Calculated properties

formula	symmetry	case	theory	remark	result	measured
gallium(III) nitride	-	Fe_Ga defect, charge 0, spin 5/2, about C3v symmetry, nucleus: Fe with 4 N at 1.96 to 1.97 Å, part of the defect and with the most spin	PBEsol on HSE06 geometries	-	atomic spin population (Voronoi partitioning) 3.829 electrons	-
otherwise clean GaAs(001)-c(4×4)α	-	reaction C2H5* → H* + C2H4(g) (β-hydride elimination; the group's β H atom goes to a surface Ga atom that is two bonds from its site) at the two atoms of one dimer (Ga-C2H5 and bare As), the dimer is the middle one of its block, 1.28 nm² cell	RPBE//r2SCAN+rVV10	not checked against measurements; a lower path may exist	ΔE‡ 1.65 eV; ΔE‡_rev (adsorbed products) 0.38 eV; overall reaction barrier, maximum energy rise from any state to a subsequent state, including product desorption 1.65 eV	-
HI adsorbed on W(110)	-	-	RPBE//rev-vdW-DF2	the same calculation in rev-vdW-DF2 missed its lab check	adsorption energy ΔE_ads (exothermic negative) -0.26 eV	-
In-Ga-Zn oxide (amorphous, 4:2:3 metal atomic ratio)	-	H atom (neighbours In at 1.82 Å (which has 4 O); nearest O at 2.65 and 2.69 Å) at interstitial H (charge -1; as H on metal; nearest metals In at 1.8 Å, Ga at 2.3 Å, Ga at 2.7 Å, Zn at 2.8 Å and Zn at 3.0 Å)	LAK on r2SCAN geometries	such values missed their lab check, which had only other elements; a learned potential made the glass; usually not the lowest form at this charge	C_Q (e²qQ/h) of ²H 0.048 MHz; quadrupolar asymmetry parameter η_Q 0.16	-
zinc–nitrogen-vacancy complex, with zinc on the boron sublattice, in a free-standing hexagonal BN monolayer	-	-	DFT-HSE06	such values missed their lab check	ε(+/0) − E_v -0.49 eV; charge-state transition energy E(+1/0) on the absolute vacuum scale -7.05 eV; ε(0/-) − E_v 4.82 eV; charge-state transition energy E(0/-1) on the absolute vacuum scale -1.75 eV	-
dissociation of an isolated AlH2(OSiH3) molecule into AlH(OSiH3) and H⁻ upon capture of a free electron	-	-	PBE0-D3(BJ)//ωB97X-D3(BJ)	not checked against measurements	thermochemical onset at 0 K 2.79 eV	-
iridium	No. 225	(331) facet, unreconstructed, vicinal to (111)	r2SCAN+rVV10 on rescaled PBEsol geometries	not checked against measurements	work function φ 5.18 eV	Ir (fcc, Fm-3m): work function 5.27 eV (298 K)
Ti-doped wurtzite ZnO with Ti on 4.17% of cation sites and charge-compensating vacancies on 4.17% of cation sites	-	stress-free, one quasi-random Zn44Ti2O48 cell	r2SCAN+rVV10	not checked against measurements	unit-cell edge length a 3.232 Å; c-axis lattice constant 5.184 Å	-